{"compound": "iron monoboride (FeB)", "space_group": "Cmcm", "method": "GGA-PBE", "magnetization M [μB/atom]": 0.68, "experiment": "FeB (Pnma): saturation moment per atom 0.56 μB (extrapolated to 0 K)"}
{"compound": "Sn3S2Se4", "space_group": "R3", "system": "at 2 GPa", "method": "PBE+D3(BJ)", "relative change in volume ΔV/V0 [%]": -5.312}
{"compound": "ordered CoGe0.5Si0.5", "space_group": "P2_1", "method": "MACE-MPA-0 (machine-learned potential)", "ΔHf [eV atom⁻¹]": -0.39}
{"compound": "InGaScAlS6", "space_group": "R3", "method": "WC", "V/N [Å^3/atom]": 19.7}
{"compound": "Sr2HfPbO6", "space_group": "Fm-3m", "method": "MACE-MPA-0 (machine-learned potential)", "V/N [Å^3/atom]": 14.9}
{"compound": "InAlPSb", "space_group": "Pmm2", "method": "r²SCAN", "V/N [Å^3/atom]": 27.3}
{"compound": "EuGe2-type calcium disilicide", "method": "MACE-MPA-0 (machine-learned potential)", "lowest q = 0 optical phonon frequency ν_opt (minus sign if imaginary) [cm⁻¹]": 175.1}
{"compound": "PtCrO2", "space_group": "C2/m", "system": "+3.6% uniaxial strain along [001]", "method": "GGA-PBEsol", "a [angstrom]": 4.799, "cell parameter along the b axis [angstrom]": 2.871, "c [angstrom]": 6.529, "density [g cm⁻³]": 10.70, "average nearest-neighbor distance ⟨dNN⟩ [angstrom]": 1.982, "distance from platinum to the closest atom in its first coordination shell [angstrom]": 2.044}
{"compound": "Ag2AuSn", "space_group": "P3m1", "system": "+1.5% biaxial strain in the (0001) plane, other dimensions held", "method": "GGA-PBEsol", "Fermi velocity averaged over the Fermi surface [10⁵ m/s]": 10.66, "strain energy Es [meV/atom]": 4.997, "average in-plane stress (tensile positive) [GPa]": 2.706}
{"compound": "monoclinic indium monoselenide", "system": "+0.75% uniaxial strain along [010]", "method": "PET-OMAD-S+D3(BJ) (machine-learned potential)", "lowest q = 0 optical phonon frequency ν_opt (minus sign if imaginary) [cm⁻¹]": 42.43}
{"compound": "PbSi5", "space_group": "C2/m", "method": "PET-OMat-S (machine-learned potential)", "lowest q = 0 optical phonon frequency ν_opt (minus sign if imaginary) [cm⁻¹]": 39.53}
{"compound": "In3P2Sb", "space_group": "C222", "method": "GGA-PBE", "remark": "doubtful: it includes the strain energy of another functional's geometry", "ΔE relative to the I-4m2 configuration [meV/atom]": -0.160}